Simulation summary

- a-InGaZnO4 (low density, 5.53 g/cc), Ga atom (bonded to 4 O at 1.82 to 1.88 Å) (the lower in coupling of 2 such), melt-quench model no. 1, without defects: r2SCAN with semicore states (remark: such values missed their lab check; a learned potential made the glass; the sign means little, as η is near 1) C_Q(⁷¹Ga) 13.5 MHz